Computed values

Calculations on the (10-10) surface of AuCuSn2 in P-3m1 (7.3 Å film) with PBEsol yield a work function of 4.27 eV. With PBEsol, we obtain for a neutral Zn vacancy in MgZnO2 in R-3m (32-atom cell) a net spin moment of the cell of 1.996 μB and a largest spin moment on one atom of 0.239 μB. With PBEsol, we obtain for Ga₃N₂As(1 0 0) surface in Imm2, orthorhombic (5.1 Å thick film) an ionization energy of 5.25 eV. Calculations on the (100) surface of GaPSe4 in I-4 (12.0 Å film) with PET-OMat-S (machine-learned potential) yield a surface energy of 0.25 J/m². With PBEsol, we obtain for Zn substituting for Ga (site 2 of 2) in YScGa4N6 in Cm (12.5% Zn) (remark: doubtful: the moment doesn't fit the electron count, so bands are partly filled on this k-mesh) a computed widest gap near the Fermi level of 2.398 eV and a computed gap between filled and empty levels of 0.000 eV. Calculations on a (010)-oriented film of SiO₂ (roughly 9 angstroms thick) with HSE06 yield a computed smallest direct gap of 3.230 eV. With r2SCAN, we obtain for MgCdS₂O₈ in Amm2, orthorhombic (remark: doubtful) a hole mass (harmonic mean over directions) of 2.959 m_e. With PBE, we obtain for As substituting for Te (site 2 of 3) in PtSTe in Cm (1 in 12) a density of states within about 0.4 eV of the Fermi level of 0.259 states/eV per atom. With PBE, we obtain for hexagonal diamond Si(0001) surface (H-terminated 6.4 Å slab) an electron affinity of 3.56 eV. With PW91, we obtain for Ga₂AlP₂As in P3m1, trigonal a computed band gap of 1.37 eV. With PBE+D3(BJ), we obtain for a 2D sheet of Ga₄Te₂SeS in Pm, monoclinic (2L) a cleavage energy of 0.31 J/m². With LDA, we obtain for CuTiCrS4 in Imma (remark: doubtful: it includes the strain energy of another functional's geometry) a formation energy of -1.02 eV per atom.